[PBEsol] m-HfO2(-111) surface without adsorbates, band of the antisymmetric Hf-O stretch of O bonded to three Hf and Mo (mixed with the Hf-F stretch of F bonded to Hf and Mo; one mode per cell) at the reacting site after the step MoF6 → MoF5* + F*, 1.3 nm² per periodic cell (remark: not checked against measurements; other bonds also changed, which the equation doesn't show; the product may have lower forms; less sure, as it couples to atoms that were held): surface-normal component of the infrared intensity per cell = 1.8 km/mol
[rev-vdW-DF2] clean (2 × 1) Si(001) surface, band of the scissor of GeH2 bonded to Ge (mixed with the scissor of GeH2 bonded to two Ge; one mode per cell) at the reacting site after the step Ge2H6(g) → Ge2H5* + H* (at neighbouring atoms of two dimers in one row (bare Si and bare Ge)), 2.4 nm² per periodic cell (remark: not checked against measurements; the product may have lower forms): surface-normal component of the infrared intensity per cell = 0.0 km/mol
[r2SCAN+rVV10] α-cristobalite SiO2(101) with a single-silanol density of 4.9 nm⁻², band of the bend of CH bonded to two C and Ru (the 2nd highest in wavenumber of 6 such; one mode per cell) at the reacting site before the step O-Ru(C5H5)(CO)2* + H2O → O-Ru(OH)(CO)2* + CpH (earlier: RuCpEt(CO)2 binds at O-H and loses Et as C2H6), 1.6 nm² per periodic cell (remark: not checked against measurements): surface-normal component of the infrared intensity per cell = 0.0 km/mol
[r2SCAN+rVV10] clean (111) surface of aluminum, band of the C-H stretch of CH3 bonded to N (mixed with the antisymmetric C-H stretch of CH3 bonded to N; the higher in wavenumber of 2 such; 2 modes per cell) at the reacting site after the step SiMe3(NMe2) → SiMe3* + NMe2*, 1.1 nm² per periodic cell (remark: not checked against measurements; the product may have lower forms): surface-normal component of the infrared intensity per cell = 31 km/mol
[PBEsol] clean (110) surface of molybdenum, band of the symmetric stretch of H bonded to Mo and Si (mixed with the antisymmetric stretch of H bonded to Mo and Si; 2 modes per cell) at the reacting site after the step SiH4 → SiH3* + H*, 1.1 nm² per periodic cell (remark: not checked against measurements; the product may have lower forms): surface-normal component of the infrared intensity per cell = 15 km/mol
[rev-vdW-DF2] bare Ru(0001), band of the C-O stretch of CO bonded to Ru (one mode per cell) at the reacting site after the step Ni(CO)4 → Ni(CO)3* + CO*, 1.0 nm² cell (remark: not checked against measurements; the product may have lower forms): surface-normal component of the infrared intensity per cell = 89 km/mol
[PBEsol] hydroxylated α-Al2O3(0001) surface with 15.3 bridging OH groups per nm², band of the bend of OH bonded to three Al (the higher in wavenumber of 2 such; one mode per cell) at the reacting site after the step O-SiMe3* + Al2Me6 → O-Al2Me5* + SiMe4 (earlier: SiMe3(NMe2) binds at O-H and loses NMe2 as HNMe2), 1.4 nm² per periodic cell (remark: not checked against measurements; the product may have lower forms): surface-normal component of the infrared intensity per cell = 23 km/mol
[PBEsol] amorphous InGaZnO4 with 6.9 OH/nm², band of the umbrella of CH3 bonded to C (mixed with the wag of CH2 bonded to C and N; 2 modes per cell) at the reacting site before the step O-SiH2(NEt2)* + H2O → O-SiH2(OH)* + HNEt2 (earlier: SiH2(NEt2)2 binds at O-H and loses NEt2 as HNEt2), 1.2 nm² per periodic cell (remark: not checked against measurements; one small patch, and a learned potential made the glass): surface-normal component of the infrared intensity per cell = 1.3 km/mol
[r2SCAN+rVV10] β-Si3N4(0001) surface terminated with 6.0 NH2 and 6.0 NH per nm², band of the umbrella of CH3 bonded to C (6 modes per cell) at the reacting site after the step N-H* + Mo(NtBu)2(NMe2)2 → N-Mo(NtBu)2(NMe2)* + HNMe2, 1.5 nm² per periodic cell (remark: not checked against measurements; the product may have lower forms): surface-normal component of the infrared intensity per cell = 13 km/mol
[PBEsol] NH2/H-terminated GaN(10-10) (one NH2 on each surface Ga, one H on each surface N), band of the Si-N stretch of NH bonded to Ga and Si (mixed with the skeletal bend at Si bonded to three C and N; one mode per cell) at the reacting site after the step N-H* + SiMe3(NMe2) → N-SiMe3* + HNMe2, 1.0 nm² per periodic cell (remark: not checked against measurements; another conformer than in r2SCAN+rVV10; the product may have lower forms): surface-normal component of the infrared intensity per cell = 110 km/mol
[PBEsol] NH2/H-terminated AlN(10-10) (one NH2 on each surface Al, one H on each surface N), band of the Al-N stretch of NH2 bonded to Al (4 modes per cell) at the reacting site after the step N-H* + N-Hf(NH2)3* → (N)2Hf(NH2)2* + NH3 (earlier: HfCl4 binds at N-H and loses Cl as HCl, then NH3 replaces the grafted group's Cl with NH2, releasing HCl (three times)), 0.9 nm² per periodic cell (remark: not checked against measurements; the product may have lower forms; rough, from few k-points): per-cell infrared absorption intensity summed over x and y in the surface plane = 470 km/mol
[PBEsol] W(110) covered by half a monolayer of O in 3-fold hollow sites with (2×1) periodicity, band of the rock of CH3 bonded to N (the highest in wavenumber of 3 such; one mode per cell) at the reacting site after the step SiMe3(NMe2) → SiMe3* + NMe2*, 1.1 nm² per periodic cell (remark: not checked against measurements; the product may have lower forms): surface-normal component of the infrared intensity per cell = 1.8 km/mol